WC predicts that a 2D sheet of Bi2Br3Cl3 (remark: doubtful: it includes the strain energy of another functional's geometry) has a mixing energy relative to isostructural BiBr3 and BiCl3 sheets of 0.980 meV per atom.